Calculated properties

Calculations on ordered Cd₀.₈Zn₀.₂S (space group I4̄) with DFT (PBEsol) (remark: doubtful) yield an average high-frequency dielectric constant of 6.384 and an isotropically averaged refractive index n(λ → ∞) of 2.527.

Calculations on a neutral C vacancy (site 2 of 2) in C₄OTi₅ (space group R3̄m) (40-site supercell) with r²SCAN+rVV10 yield a density of states N(E) averaged over approximately E_F ± 0.4 eV of 0.320 states/eV per atom.

With r²SCAN+D3(BJ), we obtain for ordered ZnS₀.₈Te₀.₂ (space group I4̄) a cell volume per atom of 20.8 Å³/atom.

Calculations on Li₅O₄Ru (space group C2/m) with r2SCAN meta-GGA yield a cell volume per atom of 10.0 Å³/atom.

With vdW-DF2, we obtain for a (110)-oriented CoFeTaTi surface (space group F4̄3m) (film thickness 4.2 Å) a work function φ of 3.95 eV.

With DFT (PBEsol), we obtain for a (110)-oriented SeSiY₂ surface (space group I4₁/amd) (film thickness 8.1 Å) a work function φ of 3.65 eV.

With r2SCAN meta-GGA, we obtain for a (101̄0) slab of CuPbY (ca. 8 Å thick, outermost copper exchanged for silver) a work function φ of 4.49 eV.

Calculations on Co₂Ir₃Rh₃Zr₈ (space group Cm) with r2SCAN meta-GGA yield a ΔH_f of -0.74 eV/atom.

Calculations on a (100)-oriented Br₂Cs surface (space group I4/mmm) (film thickness 12.2 Å) with HSE06 hybrid DFT yield a specific surface energy of 0.19 J/m².

Calculations on ordered BaSe₀.₂₅S₀.₂₅Te₀.₅ (space group Pmm2) with SCAN yield a ΔH_f of -2.19 eV/atom.

Calculations on a (110)-oriented NZr₄ surface (space group Cmce) (film thickness 5.6 Å) with DFT (PBEsol) yield a specific surface energy of 2.23 J/m².

Calculations on the (101) surface of Hf4IrAs (space group P4/mcc) (8.4 Å film) with DFT-LDA (remark: doubtful: the differences between the cells may be largely numerical noise or rounding) yield a work function φ of 4.05 eV.

Calculations on Ga substituting for Si in Co2AlSi (space group Fm-3m) (1 in 8) with HSE06 hybrid DFT yield a density of states N(E) averaged over approximately E_F ± 0.4 eV of 0.236 states/eV per atom, a degree of spin polarisation around E_F of 21.23 %, a total spin magnetic moment of the cell of 11.4 μ_B and a maximum atom-resolved spin moment of 0.941 μ_B.

With PET-OMAD-S (machine-learned potential), we obtain for Pd8GaTe2 (space group P-1) (remark: without LO-TO splitting) a highest optical phonon frequency at Γ of 226 cm⁻¹.

With mTASK, we obtain for Hg incorporated on the In sublattice (site 1 of 3) in GaIn₃N₆Sc₂ (space group P3m1) (site fraction 1/9) a total spin magnetic moment of the cell of 1 μ_B and a maximum atom-resolved spin moment of 0.168 μ_B.

Calculations on Sb₃Sc₂TeY₂ (space group Cmmm) with LDA (VWN) yield a density of states N(E) averaged over approximately E_F ± 0.4 eV of 0.379 states/eV per atom.

With DFT (PBEsol), we obtain for a (101̄1)-oriented plutonium(III) oxysulfide surface (space group P3̄m1) (film thickness 8.8 Å) (remark: doubtful: the result may have an error that comes from the set-up or the analysis) a maximum atom-resolved spin moment of 4.137 μ_B.

With r2SCAN meta-GGA, we obtain for HfPdCuIn (space group F-43m) a ΔH_f of -0.48 eV/atom.

Calculations on Ti6SnGePt (space group P-6) with DFT-LDA (remark: doubtful: it includes the strain energy of another functional's geometry) yield a ΔH_f of -0.56 eV/atom.

Calculations on Co₇Ti₅ (space group P3̄m1) with r2SCAN meta-GGA (remark: doubtful) yield a ΔH_f of -0.23 eV/atom.

With r2SCAN meta-GGA, we obtain for Ge incorporated on the Al sublattice (14-fold site) in Al₂CuIr (space group Cmme) (site fraction 1/24) a density of states N(E) averaged over approximately E_F ± 0.4 eV of 0.146 states/eV per atom.

Calculations on AgLa₃Pd₂ (space group R3̄c) with vdW-DF2 yield a density of states N(E) averaged over approximately E_F ± 0.4 eV of 0.937 states/eV per atom.

With r2SCAN meta-GGA, we obtain for GaHf₂N (space group P6₃/mmc) a cell volume per atom of 15.4 Å³/atom.

Calculations on CGaV₃ (space group Cmcm) with MACE-MPA-0 (machine-learned potential) yield a cell volume per atom of 11.9 Å³/atom.

Calculations on a (001) slab of Ba₄InO (≈9-Å-thick layer with the outermost Ba substituted by Pb, indices in the ordered crystal's lattice basis) with HSE06 hybrid DFT yield a calculated bandgap of 0.00 eV.

With DFT (PBEsol), we obtain for L12 PtAu3 (space group Pm-3m) an aggregate shear-wave velocity V_S of 1.137 km s⁻¹ and a Debye temperature (elastic) of 151.4 K.

Calculations on CaVAs2O8 (space group C2/m) with DFT (PBEsol) yield a net magnetic moment μ of 0.08 μB/atom.

Calculations on the (110) surface of CrMn2Ga (space group P4/mmm) (4.0 Å film) with DFT (PBEsol) (remark: doubtful) yield a calculated bandgap of 0.00 eV.

With SOGGA, we obtain for a neutral Sn vacancy in Cu₃Sn (space group I4/mmm) (32-site supercell) (remark: doubtful) a density of states N(E) averaged over approximately E_F ± 0.4 eV of 0.247 states/eV per atom.

Calculations on the (101) surface of MoCr8 (space group I4/mmm) (5.4 Å film) with HSE06 hybrid DFT yield a calculated bandgap of 0.00 eV.

With DFT (PBEsol), we obtain for a (100)-oriented CoRuSc₄ surface (space group I422) (film thickness 12.5 Å) a work function φ of 2.59 eV.

Calculations on ordered LaAs₀.₅Sb₀.₅ (space group P4/mmm) with r2SCAN meta-GGA yield a density of states N(E) averaged over approximately E_F ± 0.2 eV of 0.052 states/eV per atom.